gas-phase reaction Pb(OEt)2 → Pb(OH)(OEt) + C2H4 by PBE0-D3(BJ) → magnitude of the transition state's imaginary frequency 1240 cm-1, C-H distance in the transition state (breaking bond) 1.625 Å, O-C distance in the transition state (breaking bond) 1.616 Å, O-H distance in the transition state (forming bond) 1.106 Å
gas-phase reaction SiH3(NSi2H6) + H2O → SiH3(OH) + disilazane, NSi2H6: disilylamido by PBE0-D3(BJ) → magnitude of the transition state's imaginary frequency 1094 cm-1, O-H distance in the transition state (breaking bond) 1.280 Å, Si-N distance in the transition state (breaking bond) 1.924 Å, N-H distance in the transition state (forming bond) 1.213 Å, Si-O distance in the transition state (forming bond) 1.957 Å
gas-phase reaction WO2Br2 + SiH4 → WO2HBr + SiH3Br by PBE0-D3(BJ) → magnitude of the transition state's imaginary frequency 267 cm-1, Si-H distance in the transition state (breaking bond) 1.697 Å, W-Br distance in the transition state (breaking bond) 2.641 Å, W-H distance in the transition state (forming bond) 1.805 Å, Br-Si distance in the transition state (forming bond) 2.568 Å
gas-phase reaction Si(iBu)4 → SiH(iBu)3 + Me2C=CH2 by PBE0-D3(BJ) → magnitude of the transition state's imaginary frequency 783 cm-1, C-H distance in the transition state (breaking bond) 1.448 Å, Si-C distance in the transition state (breaking bond) 2.274 Å, Si-H distance in the transition state (forming bond) 1.617 Å
gas-phase reaction Li(OEt) → LiH + MeCHO by PBE0-D3(BJ) → magnitude of the transition state's imaginary frequency 128 cm-1, C-H distance in the transition state (breaking bond) 2.900 Å, Li-O distance in the transition state (breaking bond) 1.886 Å, Li-H distance in the transition state (forming bond) 1.642 Å
gas-phase reaction Li(Me-amd) + H2O → Li(OH) + HMe-amd, Me-amd: N,N'-dimethylacetamidinato by PBE0-D3(BJ) → magnitude of the transition state's imaginary frequency 129 cm-1, O-H distance in the transition state (breaking bond) 1.052 Å, Li-N distance in the transition state (breaking bond) 2.284 Å, N-H distance in the transition state (forming bond) 1.544 Å, Li-O distance in the transition state (forming bond) 1.862 Å
gas-phase reaction HfMe4 + H2S → HfMe3(SH) + CH4 by PBE0-D3(BJ) → magnitude of the transition state's imaginary frequency 678 cm-1, S-H distance in the transition state (breaking bond) 1.534 Å, Hf-C distance in the transition state (breaking bond) 2.337 Å, C-H distance in the transition state (forming bond) 1.597 Å, Hf-S distance in the transition state (forming bond) 2.811 Å
gas-phase reaction GeH3(OEt) → GeH4 + MeCHO by PBE0-D3(BJ) → magnitude of the transition state's imaginary frequency 811 cm-1, C-H distance in the transition state (breaking bond) 1.356 Å, Ge-O distance in the transition state (breaking bond) 2.183 Å, Ge-H distance in the transition state (forming bond) 1.721 Å